DFT results

hexagonal AlPdY
functional: r²SCAN
minimum Pd–Al interatomic distance: 2.63 Å
minimum Y–Pd interatomic distance: 2.95 Å

Ba2Zn2As3 (space group C2/m)
functional: r²SCAN+rVV10
convex hull distance ΔE_hull: 22 meV/atom
E_coh per atom: 3.39 eV per atom
ρ_calc: 5.71 g/cm³